Relaxed structures from a DFT study of the etch step (*O)SnF3 + H2O(g) → *OH + SnF3(OH)(g) (H2O breaking the last Sn-O back bond; once the site has reacted with 2 HF; Sn in place of the reacting Si atom; the site also has a dative bond to *OH) on α-cristobalite SiO2(101) with 4.9 single silanols per nm²

They can include metastable forms, forms that only their symmetry keeps from distorting, and reference structures, such as a clean host or a free molecule. Many lattices were held, and may come from another functional. Learned potentials proposed many of the starting structures, and made any amorphous part.

A slab (3 F, 19 H, 64 O, 31 Si and 1 Sn atoms), relaxed in r2SCAN+rVV10 with the first 40 atoms held:
118
Lattice="12.8567 0 0 -2.0524 12.6918 0 0 0 25" pbc="T T F"
H 7.08 2.814 6
H 3.353 5.987 6
H -0.375 9.16 6
H 8.755 12.333 6
H 1.73 0.184 6.474
H 10.859 3.357 6.474
H 7.132 6.53 6.474
H 3.405 9.703 6.474
O 5.86 1.102 7.332
O 2.133 4.275 7.332
O 11.262 7.448 7.332
O 7.535 10.621 7.332
Si 6.589 2.542 7.355
Si 2.862 5.715 7.355
Si -0.866 8.888 7.355
Si 8.264 12.061 7.355
Si 2.254 0.295 7.843
O 9.267 0.518 7.774
Si 11.383 3.467 7.843
O 5.539 3.691 7.774
Si 7.656 6.64 7.843
O 1.812 6.864 7.774
Si 3.929 9.813 7.843
O 10.941 10.037 7.774
O 0 2.816 7.898
O 9.129 5.989 7.898
O 5.402 9.162 7.898
O 1.675 12.335 7.898
Si 5.232 0.017 8.345
O 2.383 1.84 8.29
Si 1.505 3.19 8.345
O 11.512 5.013 8.29
Si 10.634 6.363 8.345
O 7.785 8.186 8.29
Si 6.907 9.536 8.345
O 4.058 11.358 8.29
O 7.806 2.577 8.414
O 4.078 5.75 8.414
O 0.351 8.923 8.414
O 9.481 12.096 8.414
Si 10.776 11.236 8.847
Si 9.106 1.718 8.851
O 10.409 2.669 8.87
Si 5.376 4.893 8.862
O 6.678 5.852 8.86
Si 1.646 8.062 8.853
O 2.951 9.024 8.867
O -0.77 12.183 8.865
O 1.559 3.911 9.776
O 10.692 7.039 9.807
O 6.931 10.194 9.816
O 5.267 0.559 9.873
O 1.431 7.479 10.34
O 10.506 10.674 10.331
O 8.945 1.123 10.372
O 5.21 4.335 10.367
H 5.137 11.776 10.909
O 0.263 2.177 11.186
Si 0.949 3.643 11.237
O 9.134 5.538 11.247
Si 10.048 6.867 11.272
O 5.51 8.574 11.333
Si 6.401 9.908 11.302
Si 4.65 0.462 11.385
O 1.837 11.725 11.511
O 3.616 1.683 11.622
O -0.148 4.773 11.585
O 9.123 8.13 11.619
O 5.474 11.26 11.659
Si 9.61 1.548 11.787
O -0.282 10.16 11.839
Si -1.726 10.875 11.81
Si 5.726 4.537 11.899
Si 1.961 7.649 11.861
O 9.721 3.132 11.965
O 3.449 7.047 11.986
O 11.028 0.858 12.063
O 7.213 3.92 12.07
O -1.521 12.438 12.157
Si 12.608 1.146 12.327
O 2.135 3.752 12.314
Si 8.738 4.387 12.308
O 5.837 6.11 12.281
O 2.061 9.203 12.289
O 5.847 0.579 12.439
O 11.218 6.787 12.38
Si 4.956 7.457 12.402
O 7.552 9.979 12.389
Si 1.186 10.553 12.399
Si -0.349 5.888 12.745
Si 3.383 2.819 12.777
O 0.953 6.846 12.838
Si 8.89 9.182 12.832
O 4.707 3.753 12.873
O 10.149 10.194 12.894
O 8.581 1.021 13.001
Sn 4.997 12.231 13.585
O -0.017 1.796 13.793
O 8.935 4.834 13.845
H 8.833 1.377 13.869
O 5.119 8.05 13.895
O 1.054 11.088 13.937
F 3.882 10.676 13.967
H 0.912 1.838 14.096
H 4.7 8.905 14.09
O 2.88 2.194 14.167
H 9.822 5.067 14.152
O -0.725 5.185 14.16
O 8.72 8.487 14.27
H -0.296 4.352 14.386
F 6.503 11.378 14.408
H 7.834 8.243 14.557
H 0.676 10.474 14.574
H 3.421 1.547 14.728
H 1.926 12.329 15.048
F 6.787 0.706 15.122
O 4.12 0.449 15.564
H 5.082 0.587 15.607

A slab (3 F, 19 H, 64 O, 31 Si and 1 Sn atoms), relaxed in r2SCAN+rVV10 with the first 40 atoms held:
118
Lattice="12.8567 0 0 -2.0524 12.6918 0 0 0 25" pbc="T T F"
H 7.08 2.814 6
H 3.353 5.987 6
H -0.375 9.16 6
H 8.755 12.333 6
H 1.73 0.184 6.474
H 10.859 3.357 6.474
H 7.132 6.53 6.474
H 3.405 9.703 6.474
O 5.86 1.102 7.332
O 2.133 4.275 7.332
O 11.262 7.448 7.332
O 7.535 10.621 7.332
Si 6.589 2.542 7.355
Si 2.862 5.715 7.355
Si -0.866 8.888 7.355
Si 8.264 12.061 7.355
Si 2.254 0.295 7.843
O 9.267 0.518 7.774
Si 11.383 3.467 7.843
O 5.539 3.691 7.774
Si 7.656 6.64 7.843
O 1.812 6.864 7.774
Si 3.929 9.813 7.843
O 10.941 10.037 7.774
O 0 2.816 7.898
O 9.129 5.989 7.898
O 5.402 9.162 7.898
O 1.675 12.335 7.898
Si 5.232 0.017 8.345
O 2.383 1.84 8.29
Si 1.505 3.19 8.345
O 11.512 5.013 8.29
Si 10.634 6.363 8.345
O 7.785 8.186 8.29
Si 6.907 9.536 8.345
O 4.058 11.358 8.29
O 7.806 2.577 8.414
O 4.078 5.75 8.414
O 0.351 8.923 8.414
O 9.481 12.096 8.414
Si 9.105 1.717 8.849
Si 10.776 11.238 8.845
O 10.409 2.667 8.871
Si 5.379 4.896 8.854
O 6.68 5.853 8.86
Si 1.646 8.06 8.851
O 2.949 9.022 8.867
O -0.77 12.184 8.867
O 1.581 3.88 9.8
O 10.678 7.043 9.806
O 6.926 10.196 9.819
O 5.271 0.571 9.862
O 1.425 7.446 10.326
O 10.511 10.678 10.333
O 8.925 1.104 10.357
O 5.216 4.335 10.356
H 5.513 12.047 10.964
O 0.242 2.152 11.173
Si 0.946 3.607 11.25
O 9.169 5.502 11.251
Si 10.043 6.859 11.274
Si 6.354 9.989 11.312
Si 4.646 0.478 11.36
O 5.455 8.656 11.366
O 3.594 1.704 11.538
O 1.84 11.739 11.528
O -0.141 4.75 11.589
O 9.097 8.105 11.634
O 5.454 11.349 11.636
Si 9.569 1.497 11.8
Si 1.958 7.626 11.844
Si -1.744 10.87 11.819
Si 5.733 4.574 11.878
O -0.293 10.176 11.881
O 11.008 0.816 12.004
O 9.686 3.081 12.002
O 3.45 7.038 11.981
O 7.207 3.94 12.081
O 5.847 6.151 12.235
O 2.035 9.185 12.233
O -1.535 12.428 12.196
Si 12.565 1.125 12.305
Si 8.742 4.37 12.322
O 2.084 3.659 12.396
O 11.232 6.794 12.365
Si 4.95 7.489 12.395
O 7.533 10.006 12.388
Si 1.199 10.542 12.389
O 5.792 0.685 12.453
Si 3.42 2.801 12.729
Si -0.35 5.877 12.737
O 4.687 3.799 12.835
O 0.96 6.821 12.833
Si 8.851 9.181 12.825
O 10.13 10.175 12.891
O 8.57 0.896 12.959
F 3.804 10.588 13.616
Sn 4.792 12.296 13.703
H 8.504 1.402 13.797
O -0.098 1.793 13.778
O 8.94 4.842 13.851
O 5.111 8.034 13.909
O 1.071 11.02 13.965
H 0.805 1.769 14.129
O 3.099 2.072 14.147
H 4.756 8.926 14.065
H 9.831 5.053 14.16
O -0.734 5.169 14.15
H -0.376 4.29 14.32
O 8.671 8.502 14.273
H 0.296 10.689 14.428
H 3.782 1.486 14.511
H 7.776 8.279 14.552
F 6.143 11.241 14.577
H 2.25 11.862 14.852
F 7.221 1.06 14.99
O 2.892 12.591 15.048
H 3.122 12.588 15.985

A slab (3 F, 19 H, 64 O, 31 Si and 1 Sn atoms), relaxed in r2SCAN+rVV10 with the first 40 atoms held:
118
Lattice="12.8567 0 0 -2.0524 12.6918 0 0 0 25" pbc="T T F"
H 7.08 2.814 6
H 3.353 5.987 6
H -0.375 9.16 6
H 8.755 12.333 6
H 1.73 0.184 6.474
H 10.859 3.357 6.474
H 7.132 6.53 6.474
H 3.405 9.703 6.474
O 5.86 1.102 7.332
O 2.133 4.275 7.332
O 11.262 7.448 7.332
O 7.535 10.621 7.332
Si 6.589 2.542 7.355
Si 2.862 5.715 7.355
Si -0.866 8.888 7.355
Si 8.264 12.061 7.355
Si 2.254 0.295 7.843
O 9.267 0.518 7.774
Si 11.383 3.467 7.843
O 5.539 3.691 7.774
Si 7.656 6.64 7.843
O 1.812 6.864 7.774
Si 3.929 9.813 7.843
O 10.941 10.037 7.774
O 0 2.816 7.898
O 9.129 5.989 7.898
O 5.402 9.162 7.898
O 1.675 12.335 7.898
Si 5.232 0.017 8.345
O 2.383 1.84 8.29
Si 1.505 3.19 8.345
O 11.512 5.013 8.29
Si 10.634 6.363 8.345
O 7.785 8.186 8.29
Si 6.907 9.536 8.345
O 4.058 11.358 8.29
O 7.806 2.577 8.414
O 4.078 5.75 8.414
O 0.351 8.923 8.414
O 9.481 12.096 8.414
Si 5.38 4.899 8.848
Si 1.649 8.063 8.85
Si 9.099 1.713 8.862
O 10.408 2.661 8.871
O 6.682 5.851 8.86
O 2.948 9.027 8.863
Si 10.775 11.239 8.851
O -0.771 12.188 8.866
O 1.585 3.829 9.828
O 10.654 7.059 9.803
O 7.087 10.121 9.821
O 5.193 0.62 9.856
O 8.832 1.091 10.348
O 1.46 7.471 10.341
O 10.537 10.694 10.35
O 5.196 4.363 10.356
H 5.871 12.159 10.687
O 5.413 11.424 11.143
Si 6.305 10.053 11.221
Si 4.608 0.436 11.349
O 0.192 2.202 11.293
Si 0.964 3.619 11.3
O 9.241 5.447 11.252
Si 10.018 6.859 11.276
O 5.29 8.805 11.289
O 1.591 11.827 11.405
O -0.052 4.833 11.615
O 9.016 8.073 11.639
Si 5.745 4.732 11.841
O 10.911 0.75 11.868
Si 9.419 1.392 11.873
O 3.835 1.741 11.861
Si 1.955 7.722 11.863
Si 11.017 10.9 11.878
H 4.454 12.141 11.904
O 9.573 2.99 12.056
O 7.179 4.051 12.06
O 5.884 6.327 12.087
O 3.432 7.134 12.106
O -0.397 10.187 12.057
O 2.038 9.312 12.168
O 5.875 0.145 12.341
Si 12.403 1.137 12.319
Si 8.738 4.347 12.338
O -1.645 12.457 12.279
O 2.118 3.626 12.433
O 11.224 6.845 12.355
Si 4.955 7.621 12.359
O 7.383 10.005 12.404
Si 1.119 10.617 12.362
Si -0.341 5.962 12.744
Si 8.722 9.173 12.805
Si 3.531 2.971 12.867
O 4.653 4.119 12.861
O 0.926 6.97 12.859
O 9.971 10.199 12.878
O 8.542 0.67 12.969
O 12.472 1.861 13.781
O 8.937 4.891 13.845
O 5.263 8.159 13.856
O 1.261 11.154 13.913
H 5.111 9.101 14.043
F 4.911 11.107 14.029
Sn 7.019 0.386 14.204
F 6.41 2.228 14.219
H 9.832 5.073 14.161
O -0.691 5.236 14.157
H -0.382 4.329 14.27
O 8.547 8.511 14.262
O 3.436 2.351 14.383
H 12.123 1.378 14.537
H 7.687 8.128 14.468
H 0.817 10.621 14.58
H 2.465 12.106 14.681
H 4.527 0.965 14.886
O 5.043 0.148 15.078
H 3.695 2.973 15.072
F 7.938 0.366 15.883

A slab (3 F, 19 H, 64 O, 31 Si and 1 Sn atoms), relaxed in r2SCAN+rVV10 with the first 40 atoms held:
118
Lattice="12.8567 0 0 -2.0524 12.6918 0 0 0 25" pbc="T T F"
H 7.08 2.814 6
H 3.353 5.987 6
H -0.375 9.16 6
H 8.755 12.333 6
H 1.73 0.184 6.474
H 10.859 3.357 6.474
H 7.132 6.53 6.474
H 3.405 9.703 6.474
O 5.86 1.102 7.332
O 2.133 4.275 7.332
O 11.262 7.448 7.332
O 7.535 10.621 7.332
Si 6.589 2.542 7.355
Si 2.862 5.715 7.355
Si -0.866 8.888 7.355
Si 8.264 12.061 7.355
Si 2.254 0.295 7.843
O 9.267 0.518 7.774
Si 11.383 3.467 7.843
O 5.539 3.691 7.774
Si 7.656 6.64 7.843
O 1.812 6.864 7.774
Si 3.929 9.813 7.843
O 10.941 10.037 7.774
O 0 2.816 7.898
O 9.129 5.989 7.898
O 5.402 9.162 7.898
O 1.675 12.335 7.898
Si 5.232 0.017 8.345
O 2.383 1.84 8.29
Si 1.505 3.19 8.345
O 11.512 5.013 8.29
Si 10.634 6.363 8.345
O 7.785 8.186 8.29
Si 6.907 9.536 8.345
O 4.058 11.358 8.29
O 7.806 2.577 8.414
O 4.078 5.75 8.414
O 0.351 8.923 8.414
O 9.481 12.096 8.414
Si 9.098 1.715 8.846
O 10.408 2.661 8.869
Si 5.38 4.894 8.85
O 6.68 5.851 8.864
Si 1.651 8.066 8.859
O 2.954 9.024 8.862
Si 10.775 11.237 8.852
O -0.775 12.192 8.864
O 5.268 0.624 9.845
O 1.555 3.83 9.828
O 10.65 7.058 9.802
O 6.992 10.152 9.823
O 8.841 1.092 10.329
O 5.209 4.318 10.349
O 10.533 10.684 10.346
O 1.491 7.511 10.37
H 5.691 12.089 10.862
O 1.625 11.75 11.234
Si 4.55 0.419 11.277
Si 0.958 3.654 11.314
O 9.184 5.495 11.262
Si 10.003 6.886 11.27
Si 6.305 10.025 11.272
O 0.235 2.219 11.4
O 5.401 8.694 11.381
O 5.346 11.348 11.393
O 3.643 1.708 11.613
O -0.074 4.853 11.621
O 9.006 8.103 11.621
O 10.963 0.733 11.806
Si 9.514 1.44 11.781
O 9.685 3.036 11.937
Si 5.755 4.582 11.855
Si 1.969 7.752 11.906
Si 11.074 10.87 11.86
O -0.339 10.166 11.982
O 7.219 3.942 12.07
O 5.838 6.164 12.171
O 3.438 7.133 12.164
H 4.311 12.33 12.231
O -1.585 12.432 12.249
Si 8.773 4.327 12.302
O 2.076 9.326 12.266
Si 1.157 10.653 12.348
Si 12.442 1.091 12.351
O 2.148 3.729 12.417
O 11.201 6.862 12.353
Si 4.987 7.515 12.424
O 7.447 10.062 12.401
O 5.681 0.319 12.451
Si -0.357 5.991 12.747
Si 3.456 2.837 12.756
Si 8.765 9.196 12.809
O 8.54 0.859 12.917
O 4.739 3.813 12.857
O 0.919 6.978 12.865
O 10.044 10.174 12.88
O 8.971 4.774 13.842
O 1.304 11.26 13.84
O 12.417 1.693 13.865
O 5.356 7.986 13.935
H 6.062 0.627 13.958
H 1.045 12.173 14.006
O 3.276 2.005 14.148
H 9.855 5.028 14.14
O -0.741 5.27 14.157
H 5.213 8.903 14.201
H -0.396 4.385 14.316
O 8.562 8.515 14.253
H 7.691 8.145 14.441
H 11.94 1.126 14.491
Sn 8.617 0.019 14.666
F 5.88 10.917 14.705
F 8.474 12.364 14.683
O 6.535 0.609 14.847
H 2.771 2.401 14.861
H 6.454 1.475 15.267
F 8.709 1.051 16.276

A slab (3 F, 19 H, 64 O, 31 Si and 1 Sn atoms), relaxed in r2SCAN+rVV10 with the first 40 atoms held:
118
Lattice="12.8567 0 0 -2.0524 12.6918 0 0 0 25" pbc="T T F"
H 7.08 2.814 6
H 3.353 5.987 6
H -0.375 9.16 6
H 8.755 12.333 6
H 1.73 0.184 6.474
H 10.859 3.357 6.474
H 7.132 6.53 6.474
H 3.405 9.703 6.474
O 5.86 1.102 7.332
O 2.133 4.275 7.332
O 11.262 7.448 7.332
O 7.535 10.621 7.332
Si 6.589 2.542 7.355
Si 2.862 5.715 7.355
Si -0.866 8.888 7.355
Si 8.264 12.061 7.355
Si 2.254 0.295 7.843
O 9.267 0.518 7.774
Si 11.383 3.467 7.843
O 5.539 3.691 7.774
Si 7.656 6.64 7.843
O 1.812 6.864 7.774
Si 3.929 9.813 7.843
O 10.941 10.037 7.774
O 0 2.816 7.898
O 9.129 5.989 7.898
O 5.402 9.162 7.898
O 1.675 12.335 7.898
Si 5.232 0.017 8.345
O 2.383 1.84 8.29
Si 1.505 3.19 8.345
O 11.512 5.013 8.29
Si 10.634 6.363 8.345
O 7.785 8.186 8.29
Si 6.907 9.536 8.345
O 4.058 11.358 8.29
O 7.806 2.577 8.414
O 4.078 5.75 8.414
O 0.351 8.923 8.414
O 9.481 12.096 8.414
Si 10.778 11.238 8.849
Si 9.103 1.716 8.855
O 10.407 2.673 8.868
Si 5.376 4.888 8.855
O 6.681 5.842 8.866
Si 1.653 8.067 8.851
O 2.956 9.027 8.871
O -0.773 12.191 8.867
O 5.244 0.661 9.823
O 1.533 3.859 9.813
O 10.68 7.006 9.824
O 6.904 10.17 9.832
O 5.177 4.284 10.343
O 10.56 10.654 10.337
O 8.907 1.13 10.351
O 1.487 7.503 10.354
Si 4.564 0.361 11.247
O 5.729 8.266 11.233
O 1.749 11.627 11.176
O 0.275 2.155 11.312
Si 0.966 3.616 11.303
O 9.263 5.374 11.292
Si 10.068 6.777 11.296
Si 6.287 9.787 11.273
O 9.056 7.989 11.637
O 5.033 10.776 11.641
O 3.537 1.517 11.669
O -0.075 4.786 11.691
Si 9.531 1.344 11.83
H 4.198 10.302 11.773
Si -1.748 10.828 11.849
O 11.007 0.691 11.916
O 7.252 3.762 11.937
Si 5.757 4.369 11.854
Si 2.037 7.697 11.867
O 3.509 7.066 12.034
O -0.295 10.125 11.987
H 4.494 12.483 12.089
O 9.685 2.919 12.193
O 2.171 9.279 12.244
O -1.534 12.384 12.237
Si 12.521 1.069 12.343
Si 8.753 4.241 12.32
Si 1.217 10.588 12.314
O 5.773 0.338 12.352
O 2.198 3.68 12.351
O 5.836 5.899 12.351
O 11.25 6.78 12.397
Si 5.067 7.313 12.38
O 7.461 9.98 12.365
Si 3.404 2.698 12.78
O 4.8 3.506 12.833
Si -0.271 5.954 12.81
O 1 6.953 12.845
Si 8.78 9.125 12.76
O 8.544 0.612 12.89
O 10.058 10.115 12.852
H 5.998 0.509 13.825
O -0.187 1.702 13.828
O 8.882 4.877 13.81
O 5.189 8.03 13.825
O 1.403 11.25 13.785
H 0.953 12.083 13.974
O 3.087 2.005 14.215
H 6.075 8.168 14.187
O 8.404 8.437 14.185
O -0.404 5.354 14.304
H 11.951 1.491 14.451
H 2.18 2.112 14.528
H 8.608 4.28 14.525
H 11.721 4.753 14.471
H 8.895 7.653 14.453
O 6.371 0.574 14.775
Sn 8.486 0.862 14.821
F 10.401 1.104 15.105
F 8.113 2.695 15.301
H 4.049 12.476 15.264
F 6.319 12.142 16.102

A slab (3 F, 19 H, 64 O, 31 Si and 1 Sn atoms), relaxed in r2SCAN+rVV10 with the first 40 atoms held:
118
Lattice="12.8567 0 0 -2.0524 12.6918 0 0 0 25" pbc="T T F"
H 7.08 2.814 6
H 3.353 5.987 6
H -0.375 9.16 6
H 8.755 12.333 6
H 1.73 0.184 6.474
H 10.859 3.357 6.474
H 7.132 6.53 6.474
H 3.405 9.703 6.474
O 5.86 1.102 7.332
O 2.133 4.275 7.332
O 11.262 7.448 7.332
O 7.535 10.621 7.332
Si 6.589 2.542 7.355
Si 2.862 5.715 7.355
Si -0.866 8.888 7.355
Si 8.264 12.061 7.355
Si 2.254 0.295 7.843
O 9.267 0.518 7.774
Si 11.383 3.467 7.843
O 5.539 3.691 7.774
Si 7.656 6.64 7.843
O 1.812 6.864 7.774
Si 3.929 9.813 7.843
O 10.941 10.037 7.774
O 0 2.816 7.898
O 9.129 5.989 7.898
O 5.402 9.162 7.898
O 1.675 12.335 7.898
Si 5.232 0.017 8.345
O 2.383 1.84 8.29
Si 1.505 3.19 8.345
O 11.512 5.013 8.29
Si 10.634 6.363 8.345
O 7.785 8.186 8.29
Si 6.907 9.536 8.345
O 4.058 11.358 8.29
O 7.806 2.577 8.414
O 4.078 5.75 8.414
O 0.351 8.923 8.414
O 9.481 12.096 8.414
Si 9.101 1.725 8.829
Si 5.376 4.891 8.849
O 10.411 2.669 8.872
O 6.685 5.838 8.866
Si 1.654 8.067 8.856
O 2.956 9.022 8.864
Si 10.779 11.238 8.856
O -0.773 12.192 8.866
O 5.298 0.66 9.828
O 1.536 3.8 9.838
O 10.681 6.964 9.843
O 6.906 10.171 9.83
O 8.851 1.145 10.316
O 5.155 4.287 10.329
O 1.48 7.512 10.362
O 10.568 10.688 10.362
Si 4.618 0.352 11.248
O 5.777 8.255 11.218
O 1.85 11.599 11.206
O 0.157 2.12 11.319
Si 0.927 3.545 11.308
O 9.26 5.341 11.346
Si 10.088 6.732 11.324
Si 6.322 9.786 11.286
O 3.51 1.491 11.566
O -0.099 4.734 11.66
O 9.082 7.946 11.661
O 5.137 10.813 11.675
Si 9.474 1.359 11.774
Si 5.722 4.377 11.841
O 10.888 0.626 11.919
O 7.208 3.736 11.914
Si 2.027 7.68 11.883
Si -1.752 10.848 11.884
O 3.518 7.079 12.019
O -0.272 10.225 12.009
O 9.637 2.894 12.219
O 5.829 5.899 12.346
O 2.1 9.228 12.341
Si 1.263 10.599 12.349
O -1.641 12.4 12.339
O 5.786 0.478 12.397
H 7.414 0.557 12.416
Si 12.391 1.064 12.369
O 2.121 3.555 12.403
Si 8.695 4.216 12.351
O 11.272 6.734 12.423
Si 5.076 7.33 12.356
O 7.51 9.935 12.383
H 4.986 10.913 12.63
Si 3.399 2.618 12.722
O 8.356 0.631 12.779
O 4.728 3.532 12.796
Si -0.259 5.874 12.808
O 1.016 6.864 12.84
Si 8.816 9.077 12.786
O 10.099 10.06 12.874
H 3.634 12.619 13.196
O 12.385 1.786 13.826
O 5.218 8.041 13.809
O 1.483 11.308 13.797
O 8.759 4.819 13.855
H 1.061 12.16 13.972
O 3.194 1.777 14.104
H 6.114 8.106 14.168
O 8.441 8.395 14.216
H -0.621 4.256 14.289
O -0.402 5.195 14.267
O 4.872 11.776 14.394
H 11.792 1.362 14.464
H 8.494 4.199 14.548
H 8.93 7.61 14.484
F 10.228 0.317 14.786
Sn 8.305 0.405 14.909
H 2.968 2.255 14.906
F 7.891 2.286 14.998
H 4.553 11.28 15.16
F 6.154 12.674 16.777

A slab (3 F, 19 H, 64 O, 31 Si and 1 Sn atoms), relaxed in r2SCAN+rVV10 with the first 40 atoms held:
118
Lattice="12.8567 0 0 -2.0524 12.6918 0 0 0 25" pbc="T T F"
H 7.08 2.814 6
H 3.353 5.987 6
H -0.375 9.16 6
H 8.755 12.333 6
H 1.73 0.184 6.474
H 10.859 3.357 6.474
H 7.132 6.53 6.474
H 3.405 9.703 6.474
O 5.86 1.102 7.332
O 2.133 4.275 7.332
O 11.262 7.448 7.332
O 7.535 10.621 7.332
Si 6.589 2.542 7.355
Si 2.862 5.715 7.355
Si -0.866 8.888 7.355
Si 8.264 12.061 7.355
Si 2.254 0.295 7.843
O 9.267 0.518 7.774
Si 11.383 3.467 7.843
O 5.539 3.691 7.774
Si 7.656 6.64 7.843
O 1.812 6.864 7.774
Si 3.929 9.813 7.843
O 10.941 10.037 7.774
O 0 2.816 7.898
O 9.129 5.989 7.898
O 5.402 9.162 7.898
O 1.675 12.335 7.898
Si 5.232 0.017 8.345
O 2.383 1.84 8.29
Si 1.505 3.19 8.345
O 11.512 5.013 8.29
Si 10.634 6.363 8.345
O 7.785 8.186 8.29
Si 6.907 9.536 8.345
O 4.058 11.358 8.29
O 7.806 2.577 8.414
O 4.078 5.75 8.414
O 0.351 8.923 8.414
O 9.481 12.096 8.414
Si 9.11 1.72 8.846
Si 5.372 4.896 8.838
O 10.404 2.684 8.868
O 6.686 5.838 8.872
Si 1.649 8.066 8.855
O 2.958 9.016 8.866
Si 10.78 11.238 8.851
O -0.773 12.192 8.865
O 5.257 0.631 9.842
O 1.539 3.853 9.813
O 10.629 6.955 9.847
O 6.988 10.163 9.823
O 8.963 1.131 10.347
O 5.109 4.329 10.328
O 10.57 10.656 10.338
O 1.44 7.507 10.355
O 0.146 2.166 11.243
Si 4.652 0.483 11.337
Si 0.899 3.6 11.266
Si 10.066 6.778 11.347
O 5.606 8.434 11.273
Si 6.367 9.861 11.27
O 3.498 1.627 11.533
O 9.311 5.343 11.477
O 5.298 11.072 11.533
O 1.962 11.694 11.478
O -0.136 4.786 11.615
O 9.037 7.969 11.681
Si 5.673 4.492 11.822
Si -1.697 10.847 11.838
Si 9.481 1.318 11.864
O 7.15 3.849 11.919
Si 1.99 7.677 11.871
O -0.219 10.215 11.926
O 3.471 7.039 11.98
O 10.954 0.737 12.102
H 6.011 12.344 12.162
O -1.566 12.416 12.21
O 9.492 2.85 12.341
O 5.814 6.017 12.318
O 2.136 9.225 12.312
H 4.728 10.929 12.321
O 5.766 0.809 12.441
Si 12.513 1.094 12.364
O 2.08 3.657 12.377
Si 8.64 4.221 12.407
O 11.283 6.844 12.401
Si 4.99 7.407 12.371
O 7.521 9.957 12.389
Si 1.267 10.594 12.449
Si 3.346 2.716 12.724
O 8.409 0.407 12.752
O 4.708 3.644 12.832
Si -0.307 5.911 12.777
Si 8.852 9.126 12.815
O 10.146 10.089 12.841
O 1.004 6.856 12.852
O -0.135 1.756 13.834
O 5.2 8.012 13.862
F 4.465 11.145 13.939
H 5.923 3.006 13.972
O 8.495 4.642 13.98
O 1.145 11.109 13.968
Sn 6.666 0.431 14.14
H 4.786 8.85 14.103
H 0.746 1.656 14.223
O 3.02 2.061 14.164
O -0.661 5.2 14.189
O 8.659 8.491 14.288
H -0.308 4.318 14.352
H 9.267 4.989 14.444
H 1.853 11.595 14.414
O 6.592 2.55 14.535
H 7.757 8.268 14.542
H 3.648 1.439 14.579
H 7.367 3.14 14.623
F 4.937 0.368 15.099
F 7.925 0.404 15.565

A slab (3 F, 19 H, 64 O, 31 Si and 1 Sn atoms), relaxed in r2SCAN+rVV10 with the first 40 atoms held:
118
Lattice="12.8567 0 0 -2.0524 12.6918 0 0 0 25" pbc="T T F"
H 7.08 2.814 6
H 3.353 5.987 6
H -0.375 9.16 6
H 8.755 12.333 6
H 1.73 0.184 6.474
H 10.859 3.357 6.474
H 7.132 6.53 6.474
H 3.405 9.703 6.474
O 5.86 1.102 7.332
O 2.133 4.275 7.332
O 11.262 7.448 7.332
O 7.535 10.621 7.332
Si 6.589 2.542 7.355
Si 2.862 5.715 7.355
Si -0.866 8.888 7.355
Si 8.264 12.061 7.355
Si 2.254 0.295 7.843
O 9.267 0.518 7.774
Si 11.383 3.467 7.843
O 5.539 3.691 7.774
Si 7.656 6.64 7.843
O 1.812 6.864 7.774
Si 3.929 9.813 7.843
O 10.941 10.037 7.774
O 0 2.816 7.898
O 9.129 5.989 7.898
O 5.402 9.162 7.898
O 1.675 12.335 7.898
Si 5.232 0.017 8.345
O 2.383 1.84 8.29
Si 1.505 3.19 8.345
O 11.512 5.013 8.29
Si 10.634 6.363 8.345
O 7.785 8.186 8.29
Si 6.907 9.536 8.345
O 4.058 11.358 8.29
O 7.806 2.577 8.414
O 4.078 5.75 8.414
O 0.351 8.923 8.414
O 9.481 12.096 8.414
Si 9.11 1.72 8.845
Si 5.381 4.897 8.845
Si 10.779 11.238 8.848
O 10.405 2.682 8.868
O 6.683 5.85 8.867
Si 1.648 8.067 8.854
O 2.957 9.015 8.866
O -0.772 12.19 8.866
O 5.231 0.629 9.845
O 1.525 3.848 9.815
O 10.616 6.972 9.841
O 6.986 10.154 9.826
O 8.95 1.128 10.344
O 5.213 4.327 10.349
O 1.42 7.507 10.349
O 10.551 10.653 10.329
O 0.069 2.172 11.212
Si 0.834 3.6 11.248
Si 4.613 0.518 11.34
O 9.175 5.348 11.343
Si 9.974 6.773 11.306
O 5.487 8.495 11.266
Si 6.316 9.881 11.256
O 3.467 1.668 11.525
O 5.273 11.127 11.47
O 1.928 11.728 11.517
O -0.202 4.798 11.564
O 8.965 7.981 11.647
Si -1.744 10.857 11.835
Si 9.436 1.332 11.869
Si 5.615 4.549 11.893
Si 1.92 7.69 11.88
O -0.264 10.234 11.938
O 3.394 7.045 12.031
O 10.906 0.761 12.145
H 5.976 12.351 12.136
O 7.082 3.909 12.238
H 4.63 10.96 12.19
O -1.62 12.427 12.198
O 9.423 2.874 12.313
O 5.766 6.095 12.31
O 2.076 9.239 12.309
O 5.738 0.855 12.436
Si 12.471 1.111 12.36
O 1.969 3.641 12.397
Si 8.655 4.291 12.442
O 11.149 6.779 12.411
Si 4.91 7.462 12.384
O 7.45 9.952 12.396
Si 1.22 10.615 12.466
O 8.369 0.404 12.746
Si 3.281 2.752 12.726
Si -0.393 5.899 12.745
O 4.568 3.746 12.817
O 0.888 6.882 12.829
Si 8.794 9.127 12.798
O 10.085 10.096 12.82
H 6.785 3.027 13.68
O -0.138 1.781 13.82
O 5.134 8.079 13.866
F 4.36 11.092 13.856
O 8.795 4.823 13.966
O 1.091 11.107 13.991
Sn 6.613 0.361 14.118
O 2.954 2.059 14.15
O -0.734 5.155 14.149
H 4.759 8.942 14.086
H 0.761 1.702 14.178
H -0.332 4.296 14.319
H 9.667 5.105 14.276
O 8.636 8.488 14.271
H 1.781 11.619 14.436
O 6.805 2.462 14.492
H 7.757 8.185 14.522
H 3.613 1.481 14.576
H 7.551 2.741 15.043
F 4.897 0.361 15.093
F 7.82 0.243 15.592
